First-principles data

| Compound | Space group | Theory | Result |
|---|---|---|---|
| ZrIrSn | P-62m | r2SCAN | K<sub>0</sub> 172 GPa |
| Ti<sub>4</sub>K<sub>2</sub>O<sub>9</sub> | C2/m, monoclinic | r2SCAN | mass density 3.44 g/cm³; ΔE vs. competing phases 0 meV atom⁻¹; cohesive energy of the solid 6.18 eV atom⁻¹ |